Calculated properties

Formula	Symmetry	Method	Remark	Result
Ni₆Cu₂Zn	#69	PET-OMat-S (machine-learned potential)	without LO-TO splitting	highest optical phonon frequency at Γ 260 cm^-1
CoPd4Ni2Au	P4mm	MACE-MPA-0 (machine-learned potential)	-	c44 83.54 GPa; Poisson's ratio (Hill) 0.336; longitudinal sound velocity vl (polycrystalline) 4.614 km s⁻¹; transverse elastic wave velocity in the polycrystal 2.294 km s⁻¹; θD^el 316.4 K